Computed values

1. ZrNb2N3 [R32]: DFT-LDA N(E) within ~0.4 eV of EF 0.340 states/eV per atom
2. orthorhombic Al3AsSb2 [#63]: r2SCAN meta-GGA N(E) within ~0.4 eV of EF 0.280 states/eV per atom, ΔE_mix vs. P63/mmc AlAs and P63/mmc AlSb 15.52 meV/atom